Simulation summary

| Formula | Symmetry | Theory | Colour CIELAB (L*) | Colour CIELAB (a*) | Colour CIELAB (b*) | Colour CIELAB (C*) |
|---|---|---|---|---|---|---|
| AuSc5Se4 | I4/m | DFT (r2SCAN) | 73 | 0.00 | 9 | 9 |
| CaLa2Rh2 | P4/mbm | DFT (r2SCAN) | 78 | 1 | -3 | 4 |
| Li2CuP | P63/mmc | DFT (r2SCAN) | 63 | 1 | -7 | 7 |
| ScMg3Zn8 | R3m | DFT (r2SCAN) | 87 | 0.00 | -2 | 2 |
| Pd5GaP | P4/mmm | DFT (r2SCAN) | 84 | -3 | 3 | 4 |
| Sc4Ir2Si | R-3m | DFT (r2SCAN) | 74 | -2 | 6 | 7 |
| Rb2CrCl4 | I4/mmm | r2SCAN+U+rVV10 | 25 | -3 | -7 | 7 |
| IrPdAl4 | C2/m | DFT (r2SCAN) | 75 | -1 | 1 | 1 |
| Sr3Mg2Ag4 | C2/m | DFT (r2SCAN) | 89 | -1 | 4 | 4 |
| Na3Zn4F12 | Im-3 | DFT (r2SCAN) | 12 | -2 | 11 | 12 |
| Y2AuGe2 | P4/mbm | DFT (r2SCAN) | 76 | -1 | 3 | 3 |
| Sc6Ge2SeS3 | C2/m | DFT (r2SCAN) | 69 | -1 | 4 | 4 |